Simulation summary

Compound & System & Functional & Remark & Result \\
\hline
sapphire (Al2O3) & substitutional Ag impurity at the Al site (Ag_Al), lowest-energy structure taken separately for each charge & HSE06 hybrid DFT & not checked against measurements & relaxation volume in charge state -1 with the Fermi level at the valence band maximum 11.8 Å^3; relaxation volume in charge state -1 with the Fermi level at the conduction band minimum 3.5 Å^3 \\
neutral Ag atom interacting with a neutral La atom in vacuum & lowest state found, E(AB) − E(A) − E(B) & scalar-relativistic r2SCAN & not checked against measurements & energy relative to the separated atoms at R = 0.8 Å 706.6 eV; energy relative to the separated atoms at R = 0.9 Å 439.9 eV; energy relative to the separated atoms at R = 1 Å 271.9 eV \\
non-crystalline SiO2 with 4.1 surface OH groups per square nanometer & reaction MoF6 → MoF5* + F* at a full inhibitor layer of trimethoxy(propyl)silane (bound by Si(nPr)(OMe)3 + H* → SiC5H13O2* + CH4O; 2.8 per nm²), less one molecule per cell,, 1.45 nm² periodic slab, gas held at 10 Pa & transition-state theory on rev-vdW-DF2//r2SCAN+rVV10 & not checked against measurements; a product has no bond to the surface, and might desorb; an unconfirmed saddle; one patch of a glass that a learned potential made; the slab has a lower form; with estimated vibrations & decadic logarithm of the reverse reaction rate constant, k in s⁻¹, at 400 °C 1.1 \\
V (single atom) / free-standing pristine 1L InSe & - & RPBE on r2SCAN+rVV10 geometries & not checked against measurements; a trap on the path costs more to leave; the highest hop lies on one face, not in the crossing & barrier to cross the sheet from its landing position 0.17 eV \\